PET-OMat-S (machine-learned potential) predicts that B2NP in No. 115 (-2% (001) biaxial strain) has a strain energy Es of 10.59 meV atom⁻¹ and a mean in-plane stress σ∥ (positive = tensile) of -9.986 GPa.
mBEEF predicts that InGaAl2N4 in I-42m (-2.4% biaxial strain in the (001) plane) has a strain energy Es of 12.07 meV atom⁻¹ and a mean in-plane stress σ∥ (positive = tensile) of -5.842 GPa.
PBEsol+D3 predicts that wurtz-stannite Ag2CdSiS4 (-0.8% (010) biaxial strain) has a strain energy Es of 0.571 meV atom⁻¹ and a mean in-plane stress σ∥ (positive = tensile) of -0.548 GPa.
vdW-DF-C09 gives TiPdGe in No. 216 (+1.5% (110) biaxial strain) a strain energy Es of 4.837 meV atom⁻¹ and a mean in-plane stress σ∥ (positive = tensile) of 3.172 GPa.
PET-OMAD-S (machine-learned potential) predicts that infinite-layer SrCuO2 in No. 123 (uniaxial strain ∥ [100]: +0.75%) has a strain energy Es of 0.423 meV atom⁻¹ and a uniaxial stress σ (positive in tension) of 1.380 GPa.
MACE-MPA-0 (machine-learned potential) gives InAl2GaBAs5 in Cm (+3% biaxial strain in the (001) plane) a strain energy Es of 11.66 meV atom⁻¹ and a mean in-plane stress σ∥ (positive = tensile) of 2.659 GPa.
PBEsol+D3(BJ) gives ordered GeS0.5Se1.5 in No. 8 (-3.6% (001) biaxial strain, out-of-plane dimension fixed) a strain energy Es of 18.87 meV atom⁻¹ and a mean in-plane stress σ∥ (positive = tensile) of -3.407 GPa.
BEEF-vdW predicts that InSb (uniaxially strained by +2.4% along [001], zero transverse strain) has a strain energy Es of 3.213 meV atom⁻¹ and a uniaxial stress σ (positive in tension) of 1.149 GPa.
PET-OMat-S (machine-learned potential) predicts that Hf3ZrCN3 in No. 221 (-0.8% (110) biaxial strain) has a strain energy Es of 2.400 meV atom⁻¹ and a mean in-plane stress σ∥ (positive = tensile) of -4.051 GPa.
GGA-PBEsol gives ordered Sr0.75Ca0.25Se2 in No. 3 (uniaxial strain ∥ [001]: +2.4%) a strain energy Es of 1.172 meV atom⁻¹ and a uniaxial stress σ (positive in tension) of 0.576 GPa.
rVV10 predicts that In2CdF4 in No. 139 (+3.6% (001) biaxial strain) has a strain energy Es of 12.63 meV atom⁻¹ and a mean in-plane stress σ∥ (positive = tensile) of 3.099 GPa.
PET-OMat-S (machine-learned potential) gives beta-Ge3N4 in No. 176 (-3% (10-10) biaxial strain) a strain energy Es of 24.64 meV atom⁻¹ and a mean in-plane stress σ∥ (positive = tensile) of -10.64 GPa.
MS0 gives Na2PdH6 in No. 225 (uniaxial strain ∥ [001]: +3%) a strain energy Es of 1.137 meV atom⁻¹ and a uniaxial stress σ (positive in tension) of 1.182 GPa.
MEAM (force field) gives Si3C2 in No. 8 (+0.8% (001) biaxial strain) (remark: doubtful: it relaxed to a cell whose proportions differ from the given one's by over 8%) a strain energy Es of -0.977 meV atom⁻¹ and a mean in-plane stress σ∥ (positive = tensile) of -0.303 GPa.
GGA-PBEsol predicts that MgHgSn2P4 in I-4 (+0.8% uniaxial strain along [001]) has a strain energy Es of 0.240 meV atom⁻¹ and a uniaxial stress σ (positive in tension) of 0.391 GPa.
r2SCAN+rVV10 gives GeO2 in No. 33 (uniaxial strain ∥ [100]: +1%) a strain energy Es of 0.189 meV atom⁻¹ and a uniaxial stress σ (positive in tension) of 0.408 GPa.
LAK gives BC8 Si (shear strain of +3.6% between the [001] and [110] directions) a strain energy Es of 5.821 meV atom⁻¹ and a shearing stress (τ) of 2.820 GPa.
r²SCAN predicts that ZrMnCoGe in No. 216 (-3% (001) biaxial strain) has a strain energy Es of 29.98 meV atom⁻¹ and a mean in-plane stress σ∥ (positive = tensile) of -12.16 GPa.
SevenNet-l3i5 (machine-learned potential) gives Zn2Ga3AlO8 in No. 166 (+3% (0001) biaxial strain, out-of-plane dimension fixed) a strain energy Es of 23.31 meV atom⁻¹ and a mean in-plane stress σ∥ (positive = tensile) of 11.05 GPa.
PET-OMat-S (machine-learned potential) gives wurtzite ZnS in P63mc (+2.25% uniaxial strain along [1-100], other dimensions held) a strain energy Es of 3.809 meV atom⁻¹ and a uniaxial stress σ (positive in tension) of 2.567 GPa.
LDA gives ZnTe (uniaxial strain ∥ [111]: -1.6%) a strain energy Es of 1.623 meV atom⁻¹ and a uniaxial stress σ (positive in tension) of -1.161 GPa.
rev-vdW-DF2 gives r-BN in R3m (+2% uniaxial strain along [11-20], other dimensions held) a strain energy Es of 9.380 meV atom⁻¹ and a uniaxial stress σ (positive in tension) of 16.76 GPa.
MACE-MPA-0 (machine-learned potential) predicts that Cr2Mn3Al in P4/mmm (+3% biaxial strain in the (001) plane) has a strain energy Es of 19.25 meV atom⁻¹ and a mean in-plane stress σ∥ (positive = tensile) of 8.200 GPa.
GGA-PBEsol gives SrTiO3 in No. 11 (uniaxially strained by +3% along [001], zero transverse strain) a strain energy Es of 4.320 meV atom⁻¹ and a uniaxial stress σ (positive in tension) of 2.834 GPa.